First-principles data

tantalum hafnium nitride TaHf3N4 in R-3m, at a pressure of 1.5 GPa by LAK => density of states within about 0.2 eV of the Fermi energy 0.325 states/eV per atom
NbWCo4 in F-43m, -0.75% uniaxial strain along [110] by DFT-PBEsol => density of states within about 0.2 eV of the Fermi energy 1.678 states/eV per atom, spin polarisation near the Fermi level -6.37 %, maximum spin magnetic moment on a single atom 0.177 μ_B, elastic strain energy 0.762 meV atom⁻¹, applied uniaxial stress (σ > 0 for tension) -2.636 GPa
SbGa4As5 in Cm by PBE+D3 => density of states within about 0.2 eV of the Fermi energy 0.111 states/eV per atom
barium copper ruthenium arsenide BaCuRuAs2 in I-4m2, (001) biaxial strain, ε = +1% by DFT (r2SCAN) => density of states within about 0.2 eV of the Fermi energy 0.657 states/eV per atom, elastic strain energy 1.251 meV atom⁻¹, direction-averaged in-plane stress σ_ip (positive for tension) 0.979 GPa
TaAs in P-62m by DFT-PBE => density of states within about 0.2 eV of the Fermi energy 0.384 states/eV per atom, isotropic shear modulus μ (Hill approximation) 41.19 GPa, polycrystalline Young's modulus (Hill) 112.3 GPa, C11 171.3 GPa, C12 128.1 GPa, C13 99.60 GPa
rock-salt InAs in Fm-3m by DFT-PBEsol => density of states within about 0.2 eV of the Fermi energy 0.565 states/eV per atom, avg. Fermi velocity v_F 8.501 10⁵ m/s, isotropic shear modulus μ (Hill approximation) 28.42 GPa, polycrystalline Young's modulus (Hill) 75.37 GPa, E − E_ZB 134.1 meV atom⁻¹, ν_H 0.326 [measured: InAs (F-43m): Young's modulus = 74 GPa, Poisson's ratio = 0.3; InAs (zincblende, F-43m): shear modulus = 31.4 GPa (isotropic polycrystal average)]
Pt-Cu-Al compound Pt2Cu2Al in I4/mmm by WC => density of states within about 0.2 eV of the Fermi energy 0.219 states/eV per atom
tungsten titanium silicide WTiSi2 in Pmm2, (001) biaxial strain, ε = +2% by DFT-PBEsol => density of states within about 0.2 eV of the Fermi energy 0.399 states/eV per atom, avg. Fermi velocity v_F 6.108 10⁵ m/s, direction-averaged in-plane stress σ_ip (positive for tension) 6.399 GPa
osmium iridium telluride OsIrTe4 in P2/m by rVV10 => density of states within about 0.2 eV of the Fermi energy 0.879 states/eV per atom
AgIn3 in I4/mmm, +2% biaxial strain in the (001) plane by DFT (r2SCAN) => density of states within about 0.2 eV of the Fermi energy 0.393 states/eV per atom, avg. Fermi velocity v_F 13.12 10⁵ m/s
barium vanadium selenide BaVSe3 in P63/mmc, ferromagnetic order by WC => density of states within about 0.2 eV of the Fermi energy 0.811 states/eV per atom, spin polarisation near the Fermi level 67.71 %, maximum spin magnetic moment on a single atom 1.180 μ_B
Mo-Co compound Mo2Co in Fm-3m by LDA (VWN) => density of states within about 0.2 eV of the Fermi energy 1.253 states/eV per atom, avg. Fermi velocity v_F 3.445 10⁵ m/s
Hf-Ru-Ni compound Hf2RuNi in P4/mmm, +2% (001) biaxial strain, out-of-plane dimension fixed by DFT-PBEsol => density of states within about 0.2 eV of the Fermi energy 0.718 states/eV per atom, direction-averaged in-plane stress σ_ip (positive for tension) 8.117 GPa
tantalum molybdenum selenide TaMoSe4 in P-6m2 by r2SCAN+rVV10 => density of states within about 0.2 eV of the Fermi energy 0.404 states/eV per atom
TiVSi4 in Amm2 by DFT-PBEsol => density of states within about 0.2 eV of the Fermi energy 0.510 states/eV per atom
Cr-Fe-Pt-Cd compound CrFePt2Cd2 in R3m by RPBE (remark: not the ground state) => density of states within about 0.2 eV of the Fermi energy 0.722 states/eV per atom, spin polarisation near the Fermi level -7.24 %, maximum spin magnetic moment on a single atom 3.668 μ_B